{"compound": "ordered Sn1.5Si1.5N4", "space_group": "Cc", "method": "GGA-PBEsol", "static relative permittivity": 13.1}
{"compound": "ScAg2Zn", "space_group": "P4mm", "method": "PET-OMAD-S (machine-learned potential)", "C44 [GPa]": 54.86, "polycrystalline Poisson's ratio ν (Hill average)": 0.350}
{"compound": "Ta5Nb2C7", "space_group": "R-3m", "system": "substitutional chlorine impurity at the carbon site (site 3 of 4), 14.3% Cl substitution", "method": "PBEsol+DMFT", "largest paramagnetic-state d-shell local moment at long times [μ_B]": 0.066, "highest instantaneous on-site magnetic moment of the d electrons [μ_B]": 1.658}
{"compound": "SrYAuSe3", "space_group": "P21/m", "system": "(010) surface, 4.1 Å film", "method": "GGA-PBEsol", "ionization potential (IP) [eV]": 5.04}
{"compound": "Li4HgP2", "space_group": "R-3m", "system": "Mn substituting for Li (6-fold site), 1 in 16", "method": "r²SCAN", "total magnetic moment per cell [μ_B]": 4, "maximum atom-resolved spin moment [μ_B]": 4.004}
{"compound": "Nb7Mo(100) surface", "space_group": "I4/mmm", "system": "thickness t = 11.5 Å", "method": "r²SCAN", "calculated band-gap energy [eV]": 0.00}
{"compound": "HfTaC2", "space_group": "R-3m", "system": "substitutional tungsten impurity at the tantalum site, 1 of 7 replaced", "method": "DFT-LDA", "mean density of states in a window of roughly ±0.4 eV centred on EF [states/eV per atom]": 0.286}
{"compound": "CdZn7S6Te2", "space_group": "Cm", "system": "neutral Li interstitial, 32-atom cell, from the pure elements", "method": "DFT-LDA", "remark": "doubtful: it includes the strain energy of another functional's geometry", "E_f [eV]": 0.07}
{"compound": "Sr3NbTi2O9", "space_group": "P-3m1", "system": "substitutional chlorine impurity at the oxygen site (next to 2 Ti), 1 of 27 replaced", "method": "HSE", "mean density of states in a window of roughly ±0.4 eV centred on EF [states/eV per atom]": 0.188}
{"compound": "LaScAl2(110) surface", "space_group": "P4/mmm", "system": "thickness t = 5.0 Å", "method": "PET-OMat-S (machine-learned potential)", "surface energy per unit area [J/m2]": 0.91}
{"compound": "TaNb2Fe8Al", "space_group": "P3m1", "method": "DFT-LDA", "mean density of states in a window of roughly ±0.4 eV centred on EF [states/eV per atom]": 1.273, "spin polarisation of the electronic states near the Fermi level [%]": -4.53, "maximum atom-resolved spin moment [μ_B]": 1.418}
{"compound": "Mg2CrCo3S8", "space_group": "R-3m", "system": "substitutional zinc impurity at the cobalt site, 1 of 6 replaced", "method": "HSE", "remark": "not the ground state; doubtful", "calculated width of the largest electronic gap close to EF [eV]": 1.357}
{"compound": "Mg3Ni2In2", "space_group": "R-3m", "system": "neutral Ni-on-Mg antisite (14-fold site), 28-atom cell, from the pure elements", "method": "HSE", "remark": "doubtful: it includes the strain energy of another functional's geometry", "E_f [eV]": 0.20}
{"compound": "Nb3Si2", "space_group": "P4/mbm", "system": "substitutional gallium impurity at the niobium site (4-fold site), 1 of 18 replaced", "method": "r²SCAN", "substitution energy E_sub [eV]": 1.17}
{"compound": "NaTlCdTe2", "space_group": "C2/m", "system": "substitutional bismuth impurity at the cadmium site, 1 of 6 replaced", "method": "MS2", "remark": "doubtful: it includes the strain energy of another functional's geometry", "substitution energy E_sub [eV]": 1.50}
{"compound": "alpha-GeTe", "space_group": "R3m", "method": "r2SCANh", "calculated width of the largest electronic gap close to EF [eV]": 0.897, "calculated ε(lowest unoccupied) − ε(highest occupied) [eV]": 0.897, "lab value": "optical gap 0.5 eV"}